Calculated properties

Crystal; Space group; System; Theory; Remark; Result; expt.
FrKAg2Te2; P-3m1; Bi substituting for Te, 1 in 8; r²SCAN; doubtful: the moment doesn't fit the electron count, so bands are partly filled on this k-mesh; "theoretical widest band gap in the vicinity of the Fermi level 0.412 eV; theoretical HOMO-LUMO gap 0.000 eV"; -
tetradymite-type Bi2Te2Se; -; Hf substituting for Bi, 1 in 14; r2SCAN+D3(BJ); doubtful; substitutional energy -1.71 eV; -
Zr6PtPd; I4/mmm; (100) surface, 11.7 Å film; r²SCAN; -; electronic density of states near the Fermi level (within about 0.2 eV) 0.898 states/eV per atom; -
Al3NiTi2; -; thin film exposing the (10-10) face, about 9 Å thick (on the ordered crystal's own axes), with Cu for the outermost Al; r²SCAN; -; total magnetic moment per atom 0.39 μ_B/atom; -
ordered K2.5Li0.5Sb; #166; (10-10) surface plane, 5.1 Å film; GGA-PBEsol; -; theoretical direct gap Eg,dir 0.177 eV; -
CoNiCu4; Cm; (010) surface, 4.9 Å film; LDA; -; theoretical electronic band gap 0.00 eV; -
Mg3TiCo4; P4/mmm; -; r²SCAN; -; atomic volume 13.0 Å³ per atom; -
AlCr2C; #166; (11-20) surface plane, 4.2 Å film; HSE06; -; theoretical electronic band gap 0.00 eV; bulk AlCr2C (MAX phase): band gap = 0 eV (metallic, no gap)